First-principles data

Compound, Symmetry, Case, Theory, Remark, Result, lab value
orthorhombic ordered Zn0.25Cd0.75S0.25Se0.5Te0.25, Amm2, -, PET-OMat-S+D3(BJ) (machine-learned potential), -, highest zone-centre vibration of the computed cell 241.6 cm⁻¹; energy of mixing from Cd4SSe2Te and Zn4SSe2Te in the Amm2 structure 40.67 meV/atom, -
triclinic ordered TiS2Br1.5Cl0.5, P1, -, rVV10, -, highest zone-centre vibration of the computed cell 551.5 cm⁻¹, -
CdHg3Se4, P-43m, -, PBEsol, -, highest zone-centre vibration of the computed cell 177.5 cm⁻¹; energy of mixing from CdSe and HgSe in the F-43m structure 3.259 meV/atom, -
In2SiGeO7, P21, -, HSE06, -, highest zone-centre vibration of the computed cell 1149 cm⁻¹, -
MgGa2O4, Cmcm, -, r²SCAN, -, highest zone-centre vibration of the computed cell 720.1 cm⁻¹, -
hexagonal ordered MgSe0.75S0.25, P63mc, -, PBEsol, -, highest zone-centre vibration of the computed cell 327.2 cm⁻¹; energy of mixing from MgSe and MgS in the P63mc structure 2.899 meV/atom, -
monoclinic ordered In0.25Ga0.75Sb0.75As0.25, Pm, -, r²SCAN, -, highest zone-centre vibration of the computed cell 244.5 cm⁻¹; energy of mixing from InGa3Sb4 and InGa3As4 in the Pm structure -3.850 meV/atom, -
BaSr2CaTa2O9, P-3m1, -, r²SCAN, -, highest zone-centre vibration of the computed cell 860.6 cm⁻¹, -
Ac4N2Se3, C2/m, -, r²SCAN, -, highest zone-centre vibration of the computed cell 532.1 cm⁻¹, -
Cs2NaAsBr5Cl, I4mm, -, PBEsol, -, highest zone-centre vibration of the computed cell 219.4 cm⁻¹; energy of mixing from Cs2NaAsBr6 and Cs2NaAsCl6 in the Fm-3m structure 1.732 meV/atom, -
Al8C2S7O, Cm, -, HSE06, -, highest zone-centre vibration of the computed cell 762.2 cm⁻¹, -
rhombohedral Y6WO12, R-3, -, HSE06, -, highest zone-centre vibration of the computed cell 816.6 cm⁻¹, -
tetragonal ordered ScNbSn0.75Ge0.25, I4mm, -, PET-OMAD-S (machine-learned potential), -, highest zone-centre vibration of the computed cell 248.0 cm⁻¹, -
orthorhombic ordered Si0.5Ge0.5Cl2, Pmn21, -, LDA, -, highest zone-centre vibration of the computed cell 607.8 cm⁻¹; energy of mixing from SiCl2 and GeCl2 in the Pnma structure 1.798 meV/atom, -
rhombohedral Mg3NbSbO8, R3m, -, r2SCAN+D3(BJ), -, highest zone-centre vibration of the computed cell 869.2 cm⁻¹; energy of mixing from Mg3Sb2O8 and Mg3Nb2O8 in the R-3m structure -0.756 meV/atom, -
monoclinic MnPt5, P2/m, -, MACE-MPA-0 (machine-learned potential), -, highest zone-centre vibration of the computed cell 198.7 cm⁻¹, -
monoclinic ordered In0.5Al0.25Ga0.25S, C2, -, r²SCAN, -, highest zone-centre vibration of the computed cell 471.0 cm⁻¹, -
triclinic Na2PtI2Br4, P-1, -, r2SCAN+D3(BJ), -, highest zone-centre vibration of the computed cell 223.5 cm⁻¹; energy of mixing from Na2PtI6 and Na2PtBr6 in the R-3 structure 6.304 meV/atom, -
monoclinic Ga3N2Sb, Cm, -, SevenNet-0 (machine-learned potential), doubtful: it relaxed to a cell whose proportions differ from the given one's by over 8%, highest zone-centre vibration of the computed cell 479.6 cm⁻¹, -
rhombohedral CsBaBr3, R-3c, -, HSE06, -, highest zone-centre vibration of the computed cell 138.7 cm⁻¹, -
orthorhombic Ti2Pd, Fmmm, -, EAM (force field), -, highest zone-centre vibration of the computed cell 269.5 cm⁻¹, -
orthorhombic CsRbCaClI3, Imm2, -, MACE-MPA-0 (machine-learned potential), -, highest zone-centre vibration of the computed cell 228.7 cm⁻¹, -
tetragonal SrZrO3, -, -, r²SCAN, -, highest zone-centre vibration of the computed cell 807.7 cm⁻¹, -
monoclinic SnPbF2Br2, Pm, -, LDA, -, highest zone-centre vibration of the computed cell 352.3 cm⁻¹, -
tetragonal K2AlTlTe4, I-42m, -, HSE06, -, highest zone-centre vibration of the computed cell 300.9 cm⁻¹; energy of mixing from KTlTe2 and KAlTe2 in the I4/mcm structure 5.041 meV/atom, -
rhombohedral ordered Zn0.5Cd0.5Se0.5Te0.5, R3m, -, PBEsol, -, highest zone-centre vibration of the computed cell 189.8 cm⁻¹, -
orthorhombic ordered LaNiAs0.5Sb0.5, Amm2, -, MACE-MPA-0 (machine-learned potential), -, highest zone-centre vibration of the computed cell 234.5 cm⁻¹, -
hexagonal BaSr2BPO3, P63mc, -, r²SCAN, -, highest zone-centre vibration of the computed cell 1245 cm⁻¹; energy of mixing from Sr3BPO3 and Ba3BPO3 in the P63/mmc structure -2.264 meV/atom, -
orthorhombic MnTe, Cmc21, "+2.4% strain along the [100] axis, no transverse cell relaxation", PBEsol, -, highest zone-centre vibration of the computed cell 193.5 cm⁻¹; largest spin moment on one atom 4.168 μB, "unstrained MnTe (NiAs type, P63/mmc): ordered moment 5 μB (for Mn)"
Sr2Sb5As, Cm, -, r²SCAN, -, highest zone-centre vibration of the computed cell 202.3 cm⁻¹; energy of mixing from SrSb3 and SrAs3 in the C2/m structure 12.99 meV/atom, -
orthorhombic Ca2VO3, Immm, "ε_[010] = -1.6%, uniaxial", PET-OMat-S (machine-learned potential), -, "highest zone-centre vibration of the computed cell 490.5 cm⁻¹; energy relative to the unstrained cell 2.404 meV/atom; uniaxial stress, positive in tension -3.834 GPa", -
rhombohedral ordered MgAl1.5Ga0.5O4, R-3m, -, HSE06, -, highest zone-centre vibration of the computed cell 755.4 cm⁻¹; energy of mixing from MgAl2O4 and MgGa2O4 in the Fd-3m structure 5.558 meV/atom, -